* ZnCdOS (space group Cc): PBEsol+D3(BJ) (remark: doubtful: it includes the strain energy of another functional's geometry) ΔE_mix vs. I-42d Cd2OS and I-42d Zn2OS -4.326 meV atom⁻¹